Task: estimate the GFN1-xTB (tight binding) result for WMoSe4 (Amm2) (remark: doubtful: it relaxed to a cell whose proportions differ from the given one's by over 8%).
Answer: total energy with respect to the P-6m2 configuration with 0% unlike-atom pairs 3.226 meV per atom

Q: What does GFN1-xTB (tight binding) give for ordered W0.5Mo0.5S2 (P-6m2, #187) (P-6m2 order with 50% unlike pairs) (remark: doubtful: it relaxed to a cell whose proportions differ from the given one's by over 8%)?
A: The total energy with respect to the P-6m2 configuration with 0% unlike-atom pairs is 3.054 meV per atom.